At the GGA-PBE level, Li3As [P6/mmm] shows an a of 4.534 Å, a length of lattice vector c of 4.930 Å, a volumetric mass density of 1.811 g/cm3, a mean NN distance of 2.542 Å and a shortest interatomic distance of 2.465 Å. When Li3As (Na3As type, P63/mmc) is measured, the density is 2.42 g/cm³. At the r²SCAN level, TiMo3CN3 [P3m1] shows an a of 2.880 Å and a length of lattice vector c of 22.46 Å. According to r2SCAN+rVV10, a free-standing 2D crystal of SnGeSeTe [Pm] (2 layers) has a theoretical bandgap of 0.4 eV. At the PET-OMAD-S (machine-learned potential) level, the (100) surface of InGa2Al2P5 [Imm2] (5.8 Å film) shows a surface energy per unit area of 0.9 J m-2. At the GGA-PBE level, Ge substituting for As in InAlPAs [R3m] (1 in 7) (remark: doubtful: it includes the strain energy of another functional's geometry) shows a substitutional energy of 1.8 eV. At the GGA-PBEsol level, Hf2VC3 [Immm] shows a cell volume per atom of 11 Å^3/atom. At the r²SCAN level, the (100) surface of ordered Ga0.5Al0.5As [Pmn21] (8.0 Å film) shows a mean NN distance of 2.432 Å, a slab thickness between the outermost nuclei of 6.505 Å and a shortest interatomic distance of 2.418 Å. At the GGA-PBE level, a neutral Al vacancy (site 2 of 3) in GaAl5P2As4 [Cm] (36-atom cell) (remark: doubtful: the moment doesn't fit the electron count, so bands are partly filled on this k-mesh) shows a theoretical widest band gap in the vicinity of the Fermi level of 1.245 eV and a theoretical HOMO-LUMO energy gap ΔE_HL of 0.000 eV.